Simulation summary

Crystal  Symmetry  Method  Mass density [g cm⁻³]  Formation energy ΔEcp relative to the most competing phases [meV/atom]  Cohesive energy Ec [eV/atom]  Fermi-level density of states [per eV per atom]  experimental value
W2C (tungsten semicarbide)  Pbcn  r²SCAN  16.89  110  7.86  0.45  W2C (hexagonal): cohesive energy 8.44 eV per atom (atomization energy from thermochemical data at 298 K); W2C (β): density 17.34 g/cm³ (X-ray density)